DFT results

I-adsorbed Ge(100) (θ = 9.4 I/nm², clean starting surface: p(2×2), buckled dimers), removal of one surface atom as GeI4(g), surface area of 1.28 nm² per cell / rev-vdW-DF2//r²SCAN+rVV10 (remark: not checked against measurements; a rebuilt layer, which a real surface needn't reach; an upper bound) / removal energy (at the easiest site found, with any ligands taken from the surface): 1.31 eV
initially adsorbate-free Si(111)-(2×2) with adatoms and rest atoms, bearing 2.0 adsorbed HF per nm², removal of one surface atom as SiF(g), surface area of 1.53 nm² per cell / HSE06//r²SCAN+rVV10 (remark: not checked against measurements; a rebuilt layer, which a real surface needn't reach; an upper bound) / removal energy (at the easiest site found, with any ligands taken from the surface): 4.62 eV